{"formula": "ordered Zr0.5Ti0.5Si2", "sg": "Pmma", "case": "(1 0 0) facet, thickness t = 7.2 Å", "xc": "GGA-PBEsol", "computed band gap [eV]": 0.00}
{"formula": "Sm2SbO2", "sg": "I4/mmm", "case": "(1 0 1) facet, thickness t = 3.7 Å", "xc": "GGA-PBEsol", "work function [eV]": 3.80}
{"formula": "GaAlSe3", "case": "substitutional Sn on the Ga site in a sheet, 1 of 6 replaced", "xc": "r²SCAN", "conduction band minimum below the vacuum level [eV]": 5.39}
{"formula": "ZnSnSb2", "sg": "I-42d", "case": "substitutional Ag on the Sn site, 1 of 8 replaced", "xc": "GGA-PBEsol", "substitutional energy [eV]": 1.12}
{"formula": "BaSr3Cu4O6", "sg": "P1", "xc": "HSE", "computed band gap [eV]": 3.51}
{"formula": "PtV2S6", "sg": "C2/m", "xc": "r²SCAN", "remark": "doubtful: it includes the strain energy of another functional's geometry", "formation enthalpy [eV per atom]": -0.78}
{"formula": "C-type Y2O3", "case": "substitutional Au on the Y site (site 1 of 2), 1 of 16 replaced", "xc": "GGA-PBEsol", "substitutional energy [eV]": 10.52}
{"formula": "SrPd2Au4", "sg": "I4/mmm", "xc": "GGA-PBEsol", "atomic volume [A^3/atom]": 18.6}
{"formula": "ScAuZnIn", "sg": "F-43m", "case": "(1 1 0) facet, thickness t = 7.0 Å", "xc": "r²SCAN", "work function [eV]": 4.23}
{"formula": "2H-TaSe2", "case": "substitutional Zr on the Ta site, 12.5% Zr substitution", "xc": "r2SCAN+rVV10", "remark": "doubtful: the cells may differ in a second way, such as a distortion that only some of them made, so their differences needn't come from the stated change", "DOS within ~0.4 eV of EF [states/eV per atom]": 0.514}
{"formula": "Ga4N2AsSb", "sg": "P-4m2", "case": "substitutional P on the Sb site, 1 of 4 replaced", "xc": "r2SCAN+SOC", "remark": "doubtful", "DOS within ~0.4 eV of EF [states/eV per atom]": 0.116}
{"formula": "Al5NAs4", "sg": "Cm", "case": "(0 1 0) facet, thickness t = 3.8 Å", "xc": "r2SCAN+D4", "ionization potential [eV]": 5.82}
{"formula": "La2SbSe", "sg": "P4/mmm", "case": "neutral Se-site vacancy, 32-atom cell, chemical potentials of the pure elements", "xc": "r²SCAN", "E_form [eV]": 5.25}
{"formula": "Tl4ZrSe4", "sg": "C2/m", "xc": "TM", "hole eff. mass (directional harmonic avg.) [m0]": 0.362}
{"formula": "Ta4AlC3 MAX phase", "case": "substitutional Au on the Al site, 25% Au substitution", "xc": "LDA", "DOS within ~0.4 eV of EF [states/eV per atom]": 0.314}
{"formula": "FrAg2CuSe2", "sg": "C2/m", "case": "substitutional Ca on the Ag site, 1 of 8 replaced", "xc": "r²SCAN", "length of lattice vector a [Å]": 9.510, "cell parameter along the b axis [Å]": 6.097, "c-axis lattice parameter [Å]": 7.172, "average distance from the dopant site to its 6 nearest neighbors [Å]": 2.996, "relative change in volume per atom [%]": 2.909}
{"formula": "LiNbO2", "sg": "P63/mmc", "case": "Na substituting for Nb, 1 in 8", "xc": "r²SCAN", "remark": "doubtful: the moment doesn't fit the electron count, so bands are partly filled on this k-mesh", "total magnetization of the cell [Bohr magnetons]": 2.125, "largest atomic spin magnetic moment [Bohr magnetons]": 0.330}
{"formula": "Ga6P5Sb", "sg": "P3m1", "case": "neutral Ga-site vacancy (site 5 of 6), supercell of 48 atoms", "xc": "WC", "remark": "doubtful: the moment doesn't fit the electron count, so bands are partly filled on this k-mesh", "total magnetization of the cell [Bohr magnetons]": 0.535, "largest atomic spin magnetic moment [Bohr magnetons]": 0.037}
{"formula": "In2Al2N3P", "sg": "Pm", "case": "neutral antisite In on the P sublattice (next to 2 Al and 2 In), 32-atom cell, chemical potentials of the pure elements", "xc": "LDA", "remark": "doubtful: it includes the strain energy of another functional's geometry", "E_form [eV]": 2.14}
{"formula": "MgIrAgIn", "sg": "F-43m", "xc": "LDA", "DOS within ~0.2 eV of EF [states/eV per atom]": 0.404, "⟨vF⟩ [10⁵ m/s]": 7.848}
{"formula": "Ta10W", "sg": "C2/m", "xc": "GGA-PBEsol", "DOS within ~0.4 eV of EF [states/eV per atom]": 1.215}
{"formula": "Hf3Zr3FeBi2", "sg": "P-62m", "xc": "r²SCAN", "length of lattice vector a [Å]": 7.863, "c-axis lattice parameter [Å]": 3.650}
{"formula": "InAl4P4As", "sg": "Imm2", "case": "(1 0 0) facet, thickness t = 7.9 Å", "xc": "r2SCAN+D4", "ionization potential [eV]": 5.66}
{"formula": "Fr2PoCl4Br2", "sg": "I4/mmm", "case": "neutral Po-site vacancy, 36-atom cell, chemical potentials of the pure elements", "xc": "GGA-PBEsol", "remark": "doubtful: the cell isn't fully relaxed", "E_form [eV]": 6.80}
{"formula": "Sr2GeO4", "sg": "P21/c", "xc": "GAM", "computed maximum bandgap in the neighbourhood of the Fermi energy [eV]": 3.887, "computed energy separation between the highest filled and lowest empty states [eV]": 3.887}
{"formula": "Ti2C", "sg": "I41/amd", "case": "substitutional Pb on the Ti site, 1 of 16 replaced", "xc": "r²SCAN", "length of lattice vector a [Å]": 6.138, "c-axis lattice parameter [Å]": 8.686, "average distance from the dopant site to its 3 nearest neighbors [Å]": 2.548, "relative change in volume per atom [%]": 2.184}
{"formula": "In2AlAs2Sb", "sg": "I-4m2", "case": "(100) surface, 8.6 Å film", "xc": "HISS+SOC", "ionization potential [eV]": 5.24}
{"formula": "Ta2WGe6", "sg": "C222", "case": "(0 0 1) facet, thickness t = 13.4 Å", "xc": "rev-vdW-DF2", "work function [eV]": 4.38}
{"formula": "Ta5CdS12", "sg": "P3", "case": "far pair", "xc": "r2SCAN-L", "remark": "doubtful: it includes the strain energy of another functional's geometry", "pair interaction energy (negative = attractive) [eV]": -1.135}
{"formula": "Au4CuGa", "sg": "Cmmm", "case": "(0 1 0) facet, thickness t = 5.4 Å", "xc": "r²SCAN", "average nearest-neighbor distance ⟨dNN⟩ [Å]": 2.658, "slab thickness between the outermost nuclei [Å]": 3.260, "min. internuclear distance [Å]": 2.658}
{"formula": "Sr2Cu2HfSe5", "sg": "C2/m", "case": "(0 1 0) facet, thickness t = 8.0 Å", "xc": "r²SCAN", "ionization potential [eV]": 4.70}
{"formula": "HfZrAg", "sg": "I4mm", "case": "(1 1 0) facet, thickness t = 6.8 Å", "xc": "rev-vdW-DF2", "remark": "doubtful: it includes the strain energy of another functional's geometry", "specific surface energy [J m⁻²]": 2.03}